Calculated properties

With r²SCAN, we obtain for tetragonal CoCu2(100) surface in I4/mmm, #139 (3.7 Å slab) a mean density of states in a window of roughly ±0.2 eV centred on EF of 0.439 states/eV per atom, a spin polarization near the Fermi level of -33.12 % and a highest spin magnetic moment among all atomic sites of 1.987 μ_B.
Calculations on a film with its surfaces parallel to the (110) planes of AuGaAl (≈11 Å thick, Al → Mg substitution at the outermost Al sites) with WC yield a mean density of states in a window of roughly ±0.2 eV centred on EF of 0.383 states/eV per atom.
Calculations on orthorhombic TiVSi2(100) surface in Immm, #71 (3.4 Å slab) with RPBE yield a mean density of states in a window of roughly ±0.2 eV centred on EF of 0.954 states/eV per atom.
Calculations on monoclinic PtPdGeSi in P21/m, #11 with GGA-PBE yield a mean density of states in a window of roughly ±0.2 eV centred on EF of 0.286 states/eV per atom.
With GGA-PBEsol, we obtain for orthorhombic GaAl2As3(001) surface in Immm, #71 (11.2 Å slab) a mean density of states in a window of roughly ±0.2 eV centred on EF of 0.388 states/eV per atom.
With GGA-PBEsol, we obtain for the (101) surface of PdPb2 in I4/mcm (11.1 Å film) a mean density of states in a window of roughly ±0.2 eV centred on EF of 0.479 states/eV per atom.
With PBE+D4, we obtain for a 2D form of rhombohedral Bi3Se4 in R-3m, #166 (2 monolayers) a mean density of states in a window of roughly ±0.2 eV centred on EF of 0.365 states/eV per atom.
Calculations on a film with its surfaces parallel to the (001) planes of Co2GaAs (film thickness ~9 Å, plane indexed on the ordered lattice, Fe replacing the outermost Co atoms) with GGA-PBEsol yield a mean density of states in a window of roughly ±0.2 eV centred on EF of 0.918 states/eV per atom, a spin polarization near the Fermi level of -42.20 % and a highest spin magnetic moment among all atomic sites of 2.254 μ_B.